Simulation summary

As$_{4}$BaSr$_{2}$ (#43); r²SCAN + SOC (remark: The undoped crystal's own electrons and holes change the coefficient by 10 μV/K or more up to 10¹⁸ per cm³ at 600 K and up to 10¹⁹ at 900 K, and the second set's often at heavier doping and lower temperature too. Those values, of which some even have their sign reversed, hang on the gap, and on giving electrons and holes the same relaxation time. r2SCAN usually makes a gap too narrow. HSE06 gives these bands a gap of 1.11 eV); intrinsic σ/τ along the a axis at 600 K: 0.0086 ×10¹⁸ per Ω m s; intrinsic σ/τ along the a axis at 900 K: 0.19 ×10¹⁸ per Ω m s; intrinsic b-axis conductivity per unit relaxation time (σ$_{b}$/τ) at T = 600 K: 0.0016 ×10¹⁸ per Ω m s; intrinsic b-axis conductivity per unit relaxation time (σ$_{b}$/τ) at T = 900 K: 0.036 ×10¹⁸ per Ω m s; ratio of c-axis electrical conductivity to relaxation time at 600 K without doping: 0.0025 ×10¹⁸ per Ω m s; ratio of c-axis electrical conductivity to relaxation time at 900 K without doping: 0.060 ×10¹⁸ per Ω m s
Nd$_{2}$O$_{7}$Pt$_{2}$ (#227); r²SCAN + SOC (remark: The undoped crystal's own electrons and holes change the coefficient by 10 μV/K or more up to 10¹⁸ per cm³ at 900 K, and the second set's often at heavier doping and lower temperature too. Those values hang on the gap, and on giving electrons and holes the same relaxation time. r2SCAN usually makes a gap too narrow. In the DFT code and without spin-orbit coupling, HSE06 gives these bands a gap of 2.67 eV; The holes are so heavy that they may hop rather than move in bands, which the calculation assumes); σ/τ at zero doping and T = 900 K: 0.0065 ×10¹⁸ per Ω m s
Bi$_{8}$Te$_{9}$ (#166); r²SCAN + SOC (remark: The undoped crystal's own electrons and holes change the coefficient by 10 μV/K or more up to 10²⁰ per cm³ at 300 K, up to 10²⁰ at 600 K and up to 10²⁰ at 900 K, and the second set's often at heavier doping and lower temperature too. Those values, of which some even have their sign reversed, hang on the overlap, and on giving electrons and holes the same relaxation time. r2SCAN can close a real gap. HSE06 gives these bands no gap); intrinsic σ/τ along the a axis at 300 K: 13 ×10¹⁸ per Ω m s; intrinsic σ/τ along the a axis at 600 K: 16 ×10¹⁸ per Ω m s; intrinsic σ/τ along the a axis at 900 K: 18 ×10¹⁸ per Ω m s
NSm (#225); hybrid DFT (HSE06); σ/τ at zero doping and T = 600 K: 0.020 ×10¹⁸ per Ω m s; σ/τ at zero doping and T = 900 K: 0.31 ×10¹⁸ per Ω m s